{"formula": "Lu2Te3", "sg": "R-3m", "case": "element: Te", "xc": "r2SCAN+D4", "energy to create one tellurium vacancy on a crystal facet [eV]": 3.86}
{"formula": "Lu6Y4Te15", "sg": "C2/m", "xc": "r2SCAN+D4", "energy to create one tellurium vacancy on a crystal facet [eV]": 3.70}
{"formula": "Y2MgTe4", "sg": "R-3m", "case": "element: Te", "xc": "r2SCAN+rVV10", "energy to create one tellurium vacancy on a crystal facet [eV]": 3.69}